Relaxed structures from a DFT study of an adlayer of atomic Ru on Al/Ru-terminated RuAl(110)

They can include metastable forms and reference structures, such as a clean host or a free molecule. Learned potentials proposed many of the starting structures, and made any amorphous part.

A slab (Al32Ru44), relaxed in rev-vdW-DF2 with the first 32 atoms held:
76
Lattice="10.3674 0 0 -3.4558 9.7744 0 0 0 22.5" pbc="T T F"
Ru 0.864 1.222 6
Al 3.456 1.222 6
Ru 6.048 1.222 6
Al 8.639 1.222 6
Al 0 3.665 6
Ru 2.592 3.665 6
Al 5.184 3.665 6
Ru 7.776 3.665 6
Ru -0.864 6.109 6
Al 1.728 6.109 6
Ru 4.32 6.109 6
Al 6.912 6.109 6
Al -1.728 8.553 6
Ru 0.864 8.553 6
Al 3.456 8.553 6
Ru 6.048 8.553 6
Al 0 0 8.116
Ru 2.592 0 8.116
Al 5.184 0 8.116
Ru 7.776 0 8.116
Ru -0.864 2.444 8.116
Al 1.728 2.444 8.116
Ru 4.32 2.444 8.116
Al 6.912 2.444 8.116
Al -1.728 4.887 8.116
Ru 0.864 4.887 8.116
Al 3.456 4.887 8.116
Ru 6.048 4.887 8.116
Ru -2.592 7.331 8.116
Al 0 7.331 8.116
Ru 2.592 7.331 8.116
Al 5.184 7.331 8.116
Ru 0.873 1.236 10.24
Al 3.447 1.204 10.172
Ru 6.063 1.211 10.225
Al 8.676 1.274 10.191
Al 0.01 3.68 10.229
Al 5.198 3.68 10.172
Ru 7.786 3.679 10.24
Al 1.718 6.095 10.229
Ru 4.309 6.095 10.24
Al 6.897 6.095 10.172
Ru 0.854 8.538 10.24
Al 3.419 8.501 10.191
Al -1.719 8.571 10.171
Ru 6.032 8.564 10.224
Ru 2.609 3.653 10.27
Ru -0.882 6.121 10.27
Al 5.178 0.007 12.252
Ru 7.775 0 12.305
Al 6.903 2.447 12.253
Ru 4.29 2.464 12.332
Ru 0.864 4.887 12.343
Ru -2.563 7.311 12.333
Al 5.192 7.328 12.252
Al -3.451 9.768 12.252
Ru 2.591 0 12.395
Al 1.669 2.454 12.395
Al -1.699 4.835 12.396
Al 3.427 4.939 12.395
Ru 6.048 4.888 12.395
Al 0.059 7.321 12.396
Ru 9.481 2.413 12.505
Ru 2.614 7.362 12.505
Ru 0.98 0.789 14.429
Ru 8.557 1.111 14.386
Ru 5.971 1.275 14.356
Ru 3.276 1.551 14.43
Ru 7.325 3.633 14.43
Ru 4.811 3.724 14.429
Ru 4.768 6.142 14.429
Ru 7.281 6.052 14.431
Ru -1.551 8.226 14.43
Ru 6.12 8.501 14.355
Ru 3.534 8.667 14.386
Ru 0.746 8.987 14.43

A slab (Al32Ru44), relaxed in rev-vdW-DF2 with the first 32 atoms held:
76
Lattice="10.3674 0 0 -3.4558 9.7744 0 0 0 22.5" pbc="T T F"
Ru 0.864 1.222 6
Al 3.456 1.222 6
Ru 6.048 1.222 6
Al 8.639 1.222 6
Al 0 3.665 6
Ru 2.592 3.665 6
Al 5.184 3.665 6
Ru 7.776 3.665 6
Ru -0.864 6.109 6
Al 1.728 6.109 6
Ru 4.32 6.109 6
Al 6.912 6.109 6
Al -1.728 8.553 6
Ru 0.864 8.553 6
Al 3.456 8.553 6
Ru 6.048 8.553 6
Al 0 0 8.116
Ru 2.592 0 8.116
Al 5.184 0 8.116
Ru 7.776 0 8.116
Ru -0.864 2.444 8.116
Al 1.728 2.444 8.116
Ru 4.32 2.444 8.116
Al 6.912 2.444 8.116
Al -1.728 4.887 8.116
Ru 0.864 4.887 8.116
Al 3.456 4.887 8.116
Ru 6.048 4.887 8.116
Ru -2.592 7.331 8.116
Al 0 7.331 8.116
Ru 2.592 7.331 8.116
Al 5.184 7.331 8.116
Al 6.896 6.12 10.124
Al 3.455 8.553 10.142
Al 3.451 1.226 10.229
Ru 6.074 1.232 10.215
Al 8.668 1.254 10.197
Al 5.154 3.628 10.188
Al 0.02 3.651 10.21
Ru 7.772 3.681 10.239
Ru -0.88 6.107 10.239
Al 1.706 6.071 10.197
Ru 0.863 8.524 10.215
Al -1.702 8.593 10.188
Ru 0.866 1.216 10.289
Ru 2.598 3.666 10.289
Ru 4.282 6.099 10.276
Ru 6.045 8.591 10.276
Al 5.154 0.021 12.18
Al 6.98 2.462 12.294
Al -1.723 4.884 12.303
Ru 6.003 4.932 12.252
Al 0.005 7.26 12.295
Al 5.162 7.346 12.306
Ru 2.588 7.364 12.329
Ru 7.719 7.359 12.252
Ru 4.288 9.766 12.331
Ru -0.857 2.448 12.439
Al 1.782 2.406 12.384
Ru 0.863 4.879 12.439
Al 0.036 0.062 12.523
Ru 4.395 2.455 12.458
Al 3.41 4.833 12.524
Ru -0.85 9.701 12.458
Ru 5.964 1.059 14.296
Ru 5.874 3.581 14.335
Ru 7.239 5.879 14.298
Ru -1.418 7.93 14.335
Ru 0.99 8.688 14.296
Ru 4.648 6.073 14.435
Ru 1.891 6.263 14.45
Ru 6.19 8.259 14.433
Ru 3.601 8.447 14.441
Ru 8.548 1.018 14.451
Ru 8.412 3.462 14.543
Ru -0.46 5.577 14.542

A slab (Al32Ru44), relaxed in rev-vdW-DF2 with the first 32 atoms held:
76
Lattice="10.3674 0 0 -3.4558 9.7744 0 0 0 22.5" pbc="T T F"
Ru 0.864 1.222 6
Al 3.456 1.222 6
Ru 6.048 1.222 6
Al 8.639 1.222 6
Al 0 3.665 6
Ru 2.592 3.665 6
Al 5.184 3.665 6
Ru 7.776 3.665 6
Ru -0.864 6.109 6
Al 1.728 6.109 6
Ru 4.32 6.109 6
Al 6.912 6.109 6
Al -1.728 8.553 6
Ru 0.864 8.553 6
Al 3.456 8.553 6
Ru 6.048 8.553 6
Al 0 0 8.116
Ru 2.592 0 8.116
Al 5.184 0 8.116
Ru 7.776 0 8.116
Ru -0.864 2.444 8.116
Al 1.728 2.444 8.116
Ru 4.32 2.444 8.116
Al 6.912 2.444 8.116
Al -1.728 4.887 8.116
Ru 0.864 4.887 8.116
Al 3.456 4.887 8.116
Ru 6.048 4.887 8.116
Ru -2.592 7.331 8.116
Al 0 7.331 8.116
Ru 2.592 7.331 8.116
Al 5.184 7.331 8.116
Al 6.913 6.109 10.142
Al 3.471 8.542 10.123
Al 3.436 1.236 10.21
Ru 6.051 1.206 10.238
Al 8.67 1.26 10.187
Al 5.155 3.632 10.196
Al 0.005 3.662 10.229
Ru 7.749 3.655 10.215
Ru -0.863 6.138 10.215
Al 1.702 6.069 10.187
Al -1.707 8.591 10.197
Ru 0.88 8.555 10.239
Ru 0.859 1.221 10.288
Ru 2.591 3.672 10.289
Ru 4.322 6.069 10.277
Ru 6.085 8.564 10.276
Al -1.698 4.866 12.18
Ru 4.366 9.73 12.25
Al 5.181 0.003 12.302
Al 6.844 2.425 12.294
Ru 6.08 4.894 12.328
Ru 2.649 7.304 12.251
Al 5.205 7.314 12.304
Ru 7.777 7.298 12.332
Al -0.006 7.402 12.294
Ru 2.595 0.009 12.439
Ru 4.314 2.44 12.439
Al 1.675 2.482 12.382
Al 0.049 0.056 12.524
Ru 9.43 2.432 12.457
Al 3.42 4.825 12.526
Ru 0.85 4.963 12.458
Ru 7.956 1.303 14.333
Ru 7.861 3.826 14.295
Ru -0.988 5.973 14.295
Ru 1.42 6.732 14.334
Ru 3.134 8.784 14.297
Ru 5.274 3.871 14.449
Ru 6.764 6.206 14.441
Ru 4.178 6.407 14.434
Ru 5.729 8.588 14.429
Ru 5.419 1.427 14.541
Ru -1.884 8.396 14.451
Ru 0.466 9.087 14.541

A slab (Al32Ru46), relaxed in rev-vdW-DF2 with the first 32 atoms held:
78
Lattice="10.3674 0 0 -3.4558 9.7744 0 0 0 22.5" pbc="T T F"
Ru 0.864 1.222 6
Al 3.456 1.222 6
Ru 6.048 1.222 6
Al 8.639 1.222 6
Al 0 3.665 6
Ru 2.592 3.665 6
Al 5.184 3.665 6
Ru 7.776 3.665 6
Ru -0.864 6.109 6
Al 1.728 6.109 6
Ru 4.32 6.109 6
Al 6.912 6.109 6
Al -1.728 8.553 6
Ru 0.864 8.553 6
Al 3.456 8.553 6
Ru 6.048 8.553 6
Al 0 0 8.116
Ru 2.592 0 8.116
Al 5.184 0 8.116
Ru 7.776 0 8.116
Ru -0.864 2.444 8.116
Al 1.728 2.444 8.116
Ru 4.32 2.444 8.116
Al 6.912 2.444 8.116
Al -1.728 4.887 8.116
Ru 0.864 4.887 8.116
Al 3.456 4.887 8.116
Ru 6.048 4.887 8.116
Ru -2.592 7.331 8.116
Al 0 7.331 8.116
Ru 2.592 7.331 8.116
Al 5.184 7.331 8.116
Al 3.442 1.216 10.21
Ru 6.03 1.219 10.227
Al 8.628 1.216 10.194
Ru 2.588 3.643 10.245
Al 0.009 3.664 10.187
Al 5.171 3.653 10.163
Ru 7.769 3.684 10.205
Ru -0.857 6.11 10.228
Al 1.722 6.084 10.16
Ru 4.342 6.105 10.241
Al 6.941 6.166 10.213
Al -1.738 8.554 10.219
Ru 0.873 8.554 10.247
Al 3.469 8.572 10.168
Ru 0.85 1.216 10.303
Ru 6.05 8.571 10.279
Al 6.942 2.462 12.208
Al 8.617 4.883 12.236
Al 3.436 4.853 12.268
Ru 6.038 4.885 12.342
Al 0 7.292 12.272
Ru 2.62 7.302 12.282
Al 5.205 7.318 12.335
Al 1.726 9.765 12.332
Ru -0.842 2.438 12.397
Al 1.742 2.389 12.419
Ru 4.357 2.47 12.412
Ru 0.848 4.864 12.407
Ru -0.827 9.761 12.428
Ru 4.31 9.77 12.422
Al 6.92 9.746 12.464
Ru -2.567 7.358 12.552
Ru 6.267 1.387 14.335
Ru 7.758 3.647 14.347
Ru 2.576 3.714 14.411
Ru -1.016 5.802 14.424
Ru 3.968 6.094 14.395
Ru 1.461 6.47 14.38
Ru 2.883 8.613 14.417
Ru 3.712 1.153 14.464
Ru 8.857 1.208 14.473
Ru 0.1 3.538 14.486
Ru 5.203 3.836 14.478
Ru 6.671 6.071 14.463
Ru -0.247 8.378 14.508
Ru 5.415 8.535 14.537

A slab (Al32Ru46), relaxed in rev-vdW-DF2 with the first 32 atoms held:
78
Lattice="10.3674 0 0 -3.4558 9.7744 0 0 0 22.5" pbc="T T F"
Ru 0.864 1.222 6
Al 3.456 1.222 6
Ru 6.048 1.222 6
Al 8.639 1.222 6
Al 0 3.665 6
Ru 2.592 3.665 6
Al 5.184 3.665 6
Ru 7.776 3.665 6
Ru -0.864 6.109 6
Al 1.728 6.109 6
Ru 4.32 6.109 6
Al 6.912 6.109 6
Al -1.728 8.553 6
Ru 0.864 8.553 6
Al 3.456 8.553 6
Ru 6.048 8.553 6
Al 0 0 8.116
Ru 2.592 0 8.116
Al 5.184 0 8.116
Ru 7.776 0 8.116
Ru -0.864 2.444 8.116
Al 1.728 2.444 8.116
Ru 4.32 2.444 8.116
Al 6.912 2.444 8.116
Al -1.728 4.887 8.116
Ru 0.864 4.887 8.116
Al 3.456 4.887 8.116
Ru 6.048 4.887 8.116
Ru -2.592 7.331 8.116
Al 0 7.331 8.116
Ru 2.592 7.331 8.116
Al 5.184 7.331 8.116
Ru 0.862 1.247 10.241
Al 3.442 1.207 10.184
Ru 6.043 1.225 10.196
Al 8.639 1.221 10.172
Al 0.011 3.681 10.226
Al 5.194 3.684 10.184
Ru 7.8 3.672 10.241
Al 1.717 6.094 10.225
Ru 4.296 6.102 10.242
Al 6.902 6.09 10.184
Ru 0.865 8.528 10.241
Ru 6.053 8.55 10.196
Al -1.713 8.569 10.184
Al 3.456 8.553 10.172
Ru 2.597 3.662 10.298
Ru -0.869 6.112 10.297
Al 5.193 0.02 12.214
Al 6.896 2.427 12.214
Al 5.199 7.347 12.214
Al 6.901 9.754 12.214
Ru 2.591 0.001 12.425
Ru 7.774 0 12.393
Ru 9.479 2.409 12.417
Al 1.719 2.463 12.42
Ru 4.301 2.457 12.374
Al -1.708 4.885 12.42
Al 3.435 4.889 12.42
Ru 6.047 4.887 12.425
Ru -2.574 7.318 12.373
Al 0.008 7.313 12.419
Ru 2.616 7.364 12.417
Ru 0.864 4.887 12.54
Ru 0.833 0.977 14.347
Ru 5.978 1.271 14.286
Ru 7.558 3.553 14.347
Ru 4.538 6.219 14.347
Ru 6.117 8.503 14.286
Ru 0.895 8.796 14.347
Ru 8.57 1.123 14.524
Ru 3.327 1.474 14.48
Ru -0.13 3.483 14.516
Ru 4.904 3.702 14.48
Ru 7.192 6.072 14.48
Ru 1.858 6.292 14.516
Ru -1.6 8.301 14.48
Ru 3.525 8.649 14.523

A slab (Al32Ru46), relaxed in rev-vdW-DF2 with the first 32 atoms held:
78
Lattice="10.3674 0 0 -3.4558 9.7744 0 0 0 22.5" pbc="T T F"
Ru 0.864 1.222 6
Al 3.456 1.222 6
Ru 6.048 1.222 6
Al 8.639 1.222 6
Al 0 3.665 6
Ru 2.592 3.665 6
Al 5.184 3.665 6
Ru 7.776 3.665 6
Ru -0.864 6.109 6
Al 1.728 6.109 6
Ru 4.32 6.109 6
Al 6.912 6.109 6
Al -1.728 8.553 6
Ru 0.864 8.553 6
Al 3.456 8.553 6
Ru 6.048 8.553 6
Al 0 0 8.116
Ru 2.592 0 8.116
Al 5.184 0 8.116
Ru 7.776 0 8.116
Ru -0.864 2.444 8.116
Al 1.728 2.444 8.116
Ru 4.32 2.444 8.116
Al 6.912 2.444 8.116
Al -1.728 4.887 8.116
Ru 0.864 4.887 8.116
Al 3.456 4.887 8.116
Ru 6.048 4.887 8.116
Ru -2.592 7.331 8.116
Al 0 7.331 8.116
Ru 2.592 7.331 8.116
Al 5.184 7.331 8.116
Al 3.439 1.231 10.169
Ru 6.048 1.212 10.183
Al 8.649 1.232 10.204
Al 0.004 3.664 10.222
Al 5.178 3.668 10.185
Ru 7.775 3.677 10.237
Ru -0.883 6.106 10.241
Al 1.711 6.09 10.188
Al 6.899 6.114 10.206
Al 3.477 8.547 10.161
Al -1.734 8.557 10.193
Ru 0.874 8.556 10.186
Ru 6.062 8.57 10.243
Ru 0.864 1.237 10.298
Ru 2.588 3.67 10.323
Ru 4.299 6.089 10.262
Al 5.202 0.003 12.19
Al 6.869 2.381 12.189
Al 5.229 7.325 12.24
Al 0.041 7.395 12.193
Al 8.623 4.893 12.341
Al 0.031 0.05 12.382
Ru 2.6 0.048 12.4
Ru 4.275 2.43 12.395
Ru 6.03 4.846 12.435
Ru 2.625 7.338 12.357
Ru 4.33 9.727 12.402
Ru 9.458 2.433 12.482
Al 1.675 2.479 12.489
Ru 0.861 4.936 12.473
Al 3.43 4.882 12.479
Ru -2.553 7.339 12.454
Ru 5.975 1.199 14.278
Ru 0.896 8.665 14.277
Ru 7.478 3.404 14.363
Ru 4.704 6.253 14.446
Ru -0.692 6.489 14.368
Ru 6.128 8.499 14.378
Ru 8.562 1.061 14.526
Ru 3.38 1.273 14.486
Ru 4.873 3.655 14.499
Ru -0.431 3.991 14.496
Ru 7.19 5.85 14.535
Ru 1.911 6.216 14.494
Ru 3.415 8.457 14.487
Ru -1.784 8.76 14.518

A slab (Al32Ru46), relaxed in rev-vdW-DF2 with the first 32 atoms held:
78
Lattice="10.3674 0 0 -3.4558 9.7744 0 0 0 22.5" pbc="T T F"
Ru 0.864 1.222 6
Al 3.456 1.222 6
Ru 6.048 1.222 6
Al 8.639 1.222 6
Al 0 3.665 6
Ru 2.592 3.665 6
Al 5.184 3.665 6
Ru 7.776 3.665 6
Ru -0.864 6.109 6
Al 1.728 6.109 6
Ru 4.32 6.109 6
Al 6.912 6.109 6
Al -1.728 8.553 6
Ru 0.864 8.553 6
Al 3.456 8.553 6
Ru 6.048 8.553 6
Al 0 0 8.116
Ru 2.592 0 8.116
Al 5.184 0 8.116
Ru 7.776 0 8.116
Ru -0.864 2.444 8.116
Al 1.728 2.444 8.116
Ru 4.32 2.444 8.116
Al 6.912 2.444 8.116
Al -1.728 4.887 8.116
Ru 0.864 4.887 8.116
Al 3.456 4.887 8.116
Ru 6.048 4.887 8.116
Ru -2.592 7.331 8.116
Al 0 7.331 8.116
Ru 2.592 7.331 8.116
Al 5.184 7.331 8.116
Ru 0.86 1.216 10.237
Al 3.467 1.226 10.174
Al 8.624 1.218 10.177
Al 0.002 3.677 10.175
Ru 2.598 3.672 10.225
Al 5.188 3.651 10.176
Al 1.711 6.106 10.177
Ru 4.314 6.103 10.236
Al 6.922 6.113 10.174
Al -1.725 8.537 10.177
Al 3.456 8.565 10.175
Ru 6.053 8.559 10.225
Ru 6.047 1.222 10.295
Ru 7.776 3.665 10.29
Ru -0.865 6.109 10.295
Ru 0.864 8.553 10.289
Al 1.742 2.462 12.255
Al 3.449 4.877 12.318
Al 5.197 7.349 12.255
Al 6.904 9.764 12.318
Ru 2.578 0.007 12.353
Ru 7.771 0.001 12.412
Ru -0.853 2.433 12.353
Ru 4.323 2.44 12.411
Al 6.938 2.48 12.426
Ru 0.86 4.889 12.413
Ru 6.035 4.894 12.353
Al 8.617 4.854 12.411
Ru -2.589 7.326 12.411
Ru 2.603 7.32 12.353
Al 0.026 7.367 12.426
Al 1.704 9.742 12.41
Ru 2.56 3.62 14.318
Ru 6.015 8.508 14.318
Ru 3.491 1.077 14.448
Ru 0.929 1.314 14.351
Ru 8.642 1.315 14.437
Ru -0.15 3.65 14.449
Ru 5.272 3.699 14.436
Ru 6.948 5.963 14.448
Ru 1.731 6.204 14.437
Ru 4.385 6.2 14.351
Ru 3.307 8.537 14.449
Ru -1.64 8.586 14.436
Ru 6.048 1.223 14.495
Ru -0.863 6.11 14.495

A slab (Al32Ru48), relaxed in rev-vdW-DF2 with the first 32 atoms held:
80
Lattice="10.3674 0 0 -3.4558 9.7744 0 0 0 22.5" pbc="T T F"
Ru 0.864 1.222 6
Al 3.456 1.222 6
Ru 6.048 1.222 6
Al 8.639 1.222 6
Al 0 3.665 6
Ru 2.592 3.665 6
Al 5.184 3.665 6
Ru 7.776 3.665 6
Ru -0.864 6.109 6
Al 1.728 6.109 6
Ru 4.32 6.109 6
Al 6.912 6.109 6
Al -1.728 8.553 6
Ru 0.864 8.553 6
Al 3.456 8.553 6
Ru 6.048 8.553 6
Al 0 0 8.116
Ru 2.592 0 8.116
Al 5.184 0 8.116
Ru 7.776 0 8.116
Ru -0.864 2.444 8.116
Al 1.728 2.444 8.116
Ru 4.32 2.444 8.116
Al 6.912 2.444 8.116
Al -1.728 4.887 8.116
Ru 0.864 4.887 8.116
Al 3.456 4.887 8.116
Ru 6.048 4.887 8.116
Ru -2.592 7.331 8.116
Al 0 7.331 8.116
Ru 2.592 7.331 8.116
Al 5.184 7.331 8.116
Ru 0.879 1.211 10.236
Al 3.472 1.244 10.203
Ru 6.062 1.211 10.236
Al 8.656 1.244 10.203
Al -0.01 3.651 10.197
Ru 2.578 3.675 10.236
Al 5.174 3.65 10.196
Ru 7.761 3.675 10.236
Ru -0.849 6.098 10.236
Al 1.744 6.131 10.203
Ru 4.335 6.098 10.236
Al 6.928 6.131 10.203
Al -1.738 8.538 10.197
Al 3.446 8.538 10.197
Ru 0.85 8.563 10.236
Ru 6.033 8.562 10.236
Al 1.728 2.411 12.289
Al 6.912 2.41 12.289
Al 3.426 4.876 12.289
Al 8.609 4.876 12.29
Al 0 7.298 12.289
Al 5.184 7.297 12.29
Al 1.698 9.763 12.289
Al 6.881 9.763 12.289
Ru 0.856 4.876 12.419
Ru 6.04 4.875 12.419
Ru -0.872 9.763 12.418
Ru 4.312 9.762 12.419
Ru -0.841 2.475 12.459
Ru 4.343 2.475 12.46
Ru -2.569 7.362 12.459
Ru 2.615 7.363 12.46
Ru 0.681 1.161 14.375
Ru 5.865 1.16 14.375
Ru 2.596 3.471 14.375
Ru 7.78 3.472 14.375
Ru -1.047 6.048 14.375
Ru 4.137 6.048 14.375
Ru 0.868 8.359 14.375
Ru 6.052 8.358 14.375
Ru 3.412 1.159 14.534
Ru 8.596 1.158 14.534
Ru 1.684 6.045 14.534
Ru 6.868 6.046 14.534
Ru 0.123 3.839 14.57
Ru 5.307 3.838 14.57
Ru -1.605 8.726 14.57
Ru 3.58 8.726 14.57

A slab (Al32Ru48), relaxed in rev-vdW-DF2 with the first 32 atoms held:
80
Lattice="10.3674 0 0 -3.4558 9.7744 0 0 0 22.5" pbc="T T F"
Ru 0.864 1.222 6
Al 3.456 1.222 6
Ru 6.048 1.222 6
Al 8.639 1.222 6
Al 0 3.665 6
Ru 2.592 3.665 6
Al 5.184 3.665 6
Ru 7.776 3.665 6
Ru -0.864 6.109 6
Al 1.728 6.109 6
Ru 4.32 6.109 6
Al 6.912 6.109 6
Al -1.728 8.553 6
Ru 0.864 8.553 6
Al 3.456 8.553 6
Ru 6.048 8.553 6
Al 0 0 8.116
Ru 2.592 0 8.116
Al 5.184 0 8.116
Ru 7.776 0 8.116
Ru -0.864 2.444 8.116
Al 1.728 2.444 8.116
Ru 4.32 2.444 8.116
Al 6.912 2.444 8.116
Al -1.728 4.887 8.116
Ru 0.864 4.887 8.116
Al 3.456 4.887 8.116
Ru 6.048 4.887 8.116
Ru -2.592 7.331 8.116
Al 0 7.331 8.116
Ru 2.592 7.331 8.116
Al 5.184 7.331 8.116
Ru 0.854 1.208 10.238
Al 3.447 1.227 10.195
Ru 6.037 1.208 10.238
Al 8.631 1.228 10.196
Al 0.008 3.661 10.196
Ru 2.602 3.679 10.238
Al 5.191 3.66 10.195
Ru 7.785 3.679 10.238
Ru -0.874 6.096 10.238
Al 1.719 6.115 10.195
Ru 4.309 6.095 10.238
Al 6.903 6.115 10.196
Al -1.721 8.548 10.195
Al 3.463 8.547 10.195
Ru 0.874 8.566 10.238
Ru 6.057 8.567 10.238
Al 1.728 2.444 12.216
Al 6.912 2.443 12.216
Al -0.001 7.331 12.215
Al 5.185 7.33 12.216
Al 0 0 12.338
Al 5.183 0 12.338
Al -1.728 4.888 12.338
Al 3.455 4.888 12.338
Ru 2.591 0 12.438
Ru 7.775 0 12.438
Ru -0.864 2.444 12.438
Ru 4.319 2.443 12.438
Ru 0.864 4.888 12.438
Ru 6.048 4.886 12.438
Ru -2.592 7.331 12.438
Ru 2.592 7.331 12.437
Ru 1.01 1.429 14.43
Ru 6.193 1.426 14.431
Ru 2.447 3.462 14.43
Ru 7.631 3.459 14.431
Ru -0.721 6.314 14.43
Ru 4.464 6.315 14.43
Ru 0.717 8.347 14.429
Ru 5.902 8.348 14.43
Ru 3.702 1.046 14.517
Ru 8.887 1.048 14.517
Ru -0.246 3.841 14.516
Ru 4.938 3.84 14.516
Ru 1.973 5.935 14.516
Ru 7.156 5.935 14.516
Ru -1.976 8.728 14.517
Ru 3.207 8.726 14.516

A slab (Al32Ru49), relaxed in rev-vdW-DF2 with the first 32 atoms held:
81
Lattice="10.3674 0 0 -3.4558 9.7744 0 0 0 22.5" pbc="T T F"
Ru 0.864 1.222 6
Al 3.456 1.222 6
Ru 6.048 1.222 6
Al 8.639 1.222 6
Al 0 3.665 6
Ru 2.592 3.665 6
Al 5.184 3.665 6
Ru 7.776 3.665 6
Ru -0.864 6.109 6
Al 1.728 6.109 6
Ru 4.32 6.109 6
Al 6.912 6.109 6
Al -1.728 8.553 6
Ru 0.864 8.553 6
Al 3.456 8.553 6
Ru 6.048 8.553 6
Al 0 0 8.116
Ru 2.592 0 8.116
Al 5.184 0 8.116
Ru 7.776 0 8.116
Ru -0.864 2.444 8.116
Al 1.728 2.444 8.116
Ru 4.32 2.444 8.116
Al 6.912 2.444 8.116
Al -1.728 4.887 8.116
Ru 0.864 4.887 8.116
Al 3.456 4.887 8.116
Ru 6.048 4.887 8.116
Ru -2.592 7.331 8.116
Al 0 7.331 8.116
Ru 2.592 7.331 8.116
Al 5.184 7.331 8.116
Al -0.005 3.659 10.14
Al 3.442 1.204 10.197
Al 8.627 1.194 10.198
Al 5.185 3.676 10.174
Ru 7.764 3.651 10.226
Ru -0.874 6.116 10.196
Al 1.742 6.134 10.177
Ru 4.311 6.11 10.243
Al 6.894 6.098 10.176
Al -1.706 8.579 10.203
Ru 0.882 8.559 10.246
Al 3.474 8.566 10.229
Ru 0.858 1.219 10.288
Ru 6.042 1.23 10.275
Ru 2.578 3.667 10.257
Ru 6.07 8.555 10.287
Al -1.731 4.904 12.215
Al -0.038 7.308 12.228
Al 6.93 2.439 12.349
Ru -0.852 2.492 12.318
Ru 4.313 2.474 12.337
Ru 0.845 4.89 12.304
Al 3.452 4.889 12.318
Al 5.153 7.314 12.308
Al 1.754 9.764 12.342
Al 1.749 2.434 12.365
Ru 6.06 4.886 12.41
Ru 7.758 7.305 12.362
Al -3.423 9.769 12.425
Ru 7.799 0.025 12.514
Ru 2.551 7.302 12.459
Ru -0.846 9.767 12.492
Ru 4.128 1.113 14.45
Ru 5.451 3.394 14.416
Ru 0.317 3.495 14.372
Ru 8.099 3.766 14.37
Ru 1.751 5.839 14.449
Ru -0.843 6.02 14.366
Ru 4.337 6.047 14.422
Ru 0.652 8.224 14.426
Ru 9.246 1.208 14.485
Ru 6.933 6.167 14.475
Ru -1.907 8.403 14.515
Ru 2.968 3.566 14.556
Ru 3.101 8.738 14.576
Ru 5.553 8.348 14.661
Ru 1.663 1.297 14.782
Ru 6.848 1.339 14.788
Ru -3.262 9.659 16.112

A slab (Al32Ru49), relaxed in rev-vdW-DF2 with the first 32 atoms held:
81
Lattice="10.3674 0 0 -3.4558 9.7744 0 0 0 22.5" pbc="T T F"
Ru 0.864 1.222 6
Al 3.456 1.222 6
Ru 6.048 1.222 6
Al 8.639 1.222 6
Al 0 3.665 6
Ru 2.592 3.665 6
Al 5.184 3.665 6
Ru 7.776 3.665 6
Ru -0.864 6.109 6
Al 1.728 6.109 6
Ru 4.32 6.109 6
Al 6.912 6.109 6
Al -1.728 8.553 6
Ru 0.864 8.553 6
Al 3.456 8.553 6
Ru 6.048 8.553 6
Al 0 0 8.116
Ru 2.592 0 8.116
Al 5.184 0 8.116
Ru 7.776 0 8.116
Ru -0.864 2.444 8.116
Al 1.728 2.444 8.116
Ru 4.32 2.444 8.116
Al 6.912 2.444 8.116
Al -1.728 4.887 8.116
Ru 0.864 4.887 8.116
Al 3.456 4.887 8.116
Ru 6.048 4.887 8.116
Ru -2.592 7.331 8.116
Al 0 7.331 8.116
Ru 2.592 7.331 8.116
Al 5.184 7.331 8.116
Al 3.456 1.222 10.218
Al 8.64 1.222 10.164
Al 5.169 3.646 10.195
Al 0.007 3.671 10.178
Ru 2.587 3.669 10.245
Ru -0.862 6.113 10.22
Al 1.728 6.109 10.215
Ru 4.318 6.105 10.22
Al 6.912 6.11 10.16
Ru 0.869 8.549 10.244
Al 3.45 8.546 10.178
Al -1.713 8.572 10.197
Ru 0.854 1.215 10.271
Ru 6.059 1.229 10.27
Ru 7.753 3.659 10.261
Ru 6.069 8.559 10.26
Al -1.69 4.92 12.243
Al 5.146 7.299 12.242
Al 1.728 2.45 12.301
Ru 9.48 2.462 12.342
Al 3.494 4.927 12.295
Al -0.038 7.291 12.293
Al 1.728 9.767 12.299
Ru 4.342 9.756 12.342
Al 0.019 0.032 12.44
Al 6.892 2.411 12.443
Ru 4.349 2.474 12.436
Ru 0.9 4.866 12.444
Ru 6.091 4.895 12.365
Ru 2.556 7.35 12.442
Ru 7.733 7.324 12.369
Ru -0.892 9.746 12.438
Ru 8.637 1.223 14.449
Ru 8.084 3.801 14.439
Ru -0.84 5.927 14.432
Ru 6.908 6.108 14.441
Ru 4.292 6.302 14.434
Ru 5.739 8.423 14.438
Ru 0.21 3.234 14.478
Ru 2.82 3.791 14.452
Ru 5.318 3.796 14.501
Ru 1.731 6.104 14.521
Ru -1.862 8.43 14.504
Ru 0.641 8.412 14.452
Ru 3.243 8.988 14.477
Ru 4.683 1.073 14.591
Ru 2.208 1.365 14.598
Ru 0.245 0.467 15.606
Ru 6.652 1.974 15.592
